Calculated properties

- MnSe4Zr2 (space group No. 12): DFT (r2SCAN) elastic constant C44 34.3 GPa, elastic constant C55 28.7 GPa, elastic constant C66 47.6 GPa, elastic constant C15 -2.3 GPa, elastic constant C25 -1.7 GPa, elastic constant C35 0.3 GPa
- Cr2O6ScY (space group No. 146): r²SCAN+U elastic constant C15 -4.4 GPa
- Ba2PdCuP2 (space group P-6m2): DFT (r2SCAN) elastic constant C11 125 GPa, elastic constant C12 54.6 GPa, elastic constant C13 35.7 GPa, elastic constant C33 114 GPa, elastic constant C44 34.0 GPa
- C6H26As2Mn3N8S6 (space group No. 2): r²SCAN+rVV10 elastic constant C44 13.4 GPa, elastic constant C55 12.3 GPa, elastic constant C66 9.8 GPa, elastic constant C14 -2.8 GPa, elastic constant C15 -6.0 GPa, elastic constant C16 3.3 GPa
- PTa (space group No. 109): DFT (r2SCAN) elastic constant C11 380 GPa, elastic constant C12 165 GPa, elastic constant C13 137 GPa, elastic constant C33 312 GPa, elastic constant C44 123 GPa, elastic constant C66 204 GPa
- O6RuY3 (space group No. 148): DFT (r2SCAN) elastic constant C11 317 GPa, elastic constant C12 135 GPa, elastic constant C13 116 GPa, elastic constant C33 214 GPa, elastic constant C44 81.3 GPa, elastic constant C14 -0.3 GPa
- In2LiRh (space group No. 225): DFT (r2SCAN) elastic constant C11 128 GPa, elastic constant C12 91.4 GPa, elastic constant C44 70.6 GPa
- La5Pd2In19 (space group P4/mmm): DFT (r2SCAN) elastic constant C11 105 GPa, elastic constant C12 36.2 GPa, elastic constant C13 39.0 GPa, elastic constant C33 105 GPa, elastic constant C44 30.1 GPa, elastic constant C66 32.6 GPa
- orthorhombic CrO3Tm: r²SCAN+U elastic constant C11 388 GPa, elastic constant C12 143 GPa, elastic constant C13 173 GPa, elastic constant C22 346 GPa, elastic constant C23 124 GPa, elastic constant C33 335 GPa
- IrNi2Sc4Zn (space group No. 166): DFT (r2SCAN) elastic constant C11 188 GPa, elastic constant C12 86.2 GPa, elastic constant C13 79.7 GPa, elastic constant C33 186 GPa, elastic constant C44 52.6 GPa, elastic constant C14 -3.1 GPa
- C11H11NO3 (space group No. 2): r²SCAN+rVV10 elastic constant C24 -3.8 GPa, elastic constant C25 -0.7 GPa, elastic constant C26 4.0 GPa, elastic constant C34 -6.1 GPa, elastic constant C35 1.8 GPa, elastic constant C36 -3.0 GPa
- Pd8ZnAs2 (space group Cm): DFT (r2SCAN) elastic constant C11 219 GPa, elastic constant C12 131 GPa, elastic constant C13 137 GPa, elastic constant C22 226 GPa, elastic constant C23 150 GPa, elastic constant C33 172 GPa
- C3H12BN (space group No. 14): r²SCAN+rVV10 elastic constant C44 3.8 GPa, elastic constant C55 2.2 GPa, elastic constant C66 0.6 GPa, elastic constant C15 0.6 GPa, elastic constant C25 -1.4 GPa, elastic constant C35 -1.1 GPa
- RbS4Y (space group No. 125): DFT (r2SCAN) elastic constant C11 91.2 GPa, elastic constant C12 52.1 GPa, elastic constant C13 16.0 GPa, elastic constant C33 70.5 GPa, elastic constant C44 16.1 GPa, elastic constant C66 60.0 GPa
- LaY3Te4 (space group Cmmm): r²SCAN+rVV10 elastic constant C11 102 GPa, elastic constant C12 15.6 GPa, elastic constant C13 82.1 GPa, elastic constant C22 169 GPa, elastic constant C23 15.6 GPa, elastic constant C33 101 GPa
- SrAg2GaF8 (space group P2/m): DFT (r2SCAN) elastic constant C46 -5.2 GPa
- Cu6TiZn (space group No. 12): DFT (r2SCAN) elastic constant C44 96.3 GPa, elastic constant C55 49.5 GPa, elastic constant C66 83.4 GPa, elastic constant C15 -32.6 GPa, elastic constant C25 -1.7 GPa, elastic constant C35 33.3 GPa
- LaY3Ag2 (space group P4/mmm): DFT (r2SCAN) elastic constant C11 78.5 GPa, elastic constant C12 36.5 GPa, elastic constant C13 34.8 GPa, elastic constant C33 62.8 GPa, elastic constant C44 30.2 GPa, elastic constant C66 22.6 GPa
- Mg2MnO8Ta2 (space group No. 15): r²SCAN+U elastic constant C46 0.9 GPa
- AgCaLaSe2Te (space group No. 63): r²SCAN+rVV10 elastic constant C11 97.1 GPa, elastic constant C12 26.6 GPa, elastic constant C13 15.1 GPa, elastic constant C22 58.4 GPa, elastic constant C23 25.2 GPa, elastic constant C33 70.0 GPa
- BaClO2Sb (space group No. 63): DFT (r2SCAN) elastic constant C11 97.9 GPa, elastic constant C12 29.4 GPa, elastic constant C13 25.8 GPa, elastic constant C22 48.5 GPa, elastic constant C23 29.6 GPa, elastic constant C33 160 GPa
- Au2Ga3Pd (space group No. 26): DFT (r2SCAN) elastic constant C44 37.4 GPa, elastic constant C55 57.0 GPa, elastic constant C66 65.1 GPa
- Pt5RhV2 (space group No. 38): DFT (r2SCAN) elastic constant C11 401 GPa, elastic constant C12 188 GPa, elastic constant C13 186 GPa, elastic constant C22 414 GPa, elastic constant C23 180 GPa, elastic constant C33 399 GPa
- Cu2S3Si (space group No. 43): DFT (r2SCAN) elastic constant C44 50.8 GPa, elastic constant C55 53.0 GPa, elastic constant C66 24.9 GPa